| crystal | symmetry | theory | result |
|---|---|---|---|
| MgMnVS4 | Imm2 | DFT-HSE06 | calculated gap of one spin 2.42 eV |
| HoTb3K4S8 | R-3m, No. 166 | r2SCAN+rVV10 shifted to the HSE06 gap | refractive index at 589 nm (across c) 2.31; refractive index at 589 nm (along c) 2.18 |
| CaAgSeI | R-3m | r2SCAN+rVV10 | field gradient Vzz (Se) 3.76 ×10²¹ V/m²; field gradient's asymmetry (Se) 0.00; field gradient Vzz (I) 1.73 ×10²¹ V/m²; field gradient's asymmetry (I) 0.00; quadrupole coupling size (I) 28.8 MHz; highest NQR line (I) 8.64 MHz |
| C24H22Br6N4O2Pt | P-1, No. 2 | r2SCAN+rVV10 shifted to the HSE06 gap | onset of direct absorption at 1 per μm 3.13 eV; calculated onset above band gap 0.18 eV; onset of direct absorption at 10 per μm 3.41 eV; direct absorption at 589 nm 0.00 per μm; efficiency of an ideal solar cell 0.5 μm thick by direct absorption 3.2 % |
| Al8Zr3Sc | R3m, No. 160 | DFT-r2SCAN | mean Bader basin volume (Sc) 12.3 Å³; mean Bader basin volume (Zr) 17.8 Å³; mean Bader basin volume (Al) 18.3 Å³ |
| WY2O6 | P4_2/mnm, No. 136 | r2SCAN shifted to the HSE06 gap | onset of direct absorption at 1 per μm 4.55 eV; calculated onset above band gap 0.44 eV; onset of direct absorption at 10 per μm 4.87 eV; direct absorption at 589 nm 0.00 per μm; efficiency of an ideal solar cell 0.5 μm thick by direct absorption 0.0 % |
| PtRh2Ge4 | C2/m, No. 12 | DFT-r2SCAN | interband ε2 (0.5 eV) 31; interband ε2 (0.75 eV) 30; interband ε2 (1 eV) 22; interband ε2 (1.25 eV) 20; interband ε2 (1.5 eV) 24; interband ε2 (2 eV) 20 |
| Pd6LaP4 | P-6m2, No. 187 | DFT-r2SCAN | interband ε2 (3 eV) 11; interband ε2 (5 eV) 8.2 |